DFT results

vdW-DF-C09 gives Zn replacing B in calcite-type scandium orthoborate (1 in every 8 substituted) (remark: doubtful: it includes the strain energy of another functional's geometry) a substitutional energy of 5.82 eV. PBEsol gives PtSnS₂Te₂ in Cm, no. 8 a lattice constant a of 13.11 Å, a cell parameter along the b axis of 7.589 Å and a lattice parameter c of 7.754 Å. LDA predicts that Ni₂Pd in I4/mmm, no. 139 has a net magnetic moment μ of 0.54 μ_B/atom. PW91 gives the (11-20) AlAg surface in R-3m, no. 166 (thickness t = 5.9 Å) a calculated band-gap energy of 0.00 eV. optB86b-vdW gives the (001) tetragonal scheelite VBiO₄ surface in I4₁/a, no. 88 (thickness t = 8.7 Å) an E_vac − E_CBM of 5.36 eV. r2SCAN gives the (100) GaNO₄ surface in I-4, no. 82 (thickness t = 9.1 Å) an ionization potential (IP) of 8.10 eV. PBEsol gives Hf substituting for Zr in ZrNb3C4 in R-3m (1 in 4) a substitutional energy of -0.13 eV. revPBE gives the (010) C54-TiSi₂ surface (thickness t = 4.1 Å) (remark: doubtful: it includes the strain energy of another functional's geometry) a surface energy per unit area of 1.77 J/m². When Pb (Fm-3m) is measured, the mean surface energy is 0.56 J/m² (generally measured just below melting point). PET-OMat-S (machine-learned potential) predicts that the (0001) hexagonal close-packed Pb surface (thickness t = 11.7 Å) has a surface energy per unit area of 0.23 J/m². PBE predicts that A15 GaMo₃ has a DOS near EF (about ±0.4 eV) of 0.464 states/eV per atom. HSE06 predicts that a sheet of Bi3SbTe6 in Pm (1 layer) has a calculated band-gap energy of 1.34 eV. PBE+D3(BJ) predicts that an As atom occupying a Te lattice site (As_Te) (site 1 of 4) in HgCd₃Te₄ in R3m, no. 160 (1 out of 16) (remark: doubtful: it includes the strain energy of another functional's geometry) has a substitutional energy of 1.55 eV.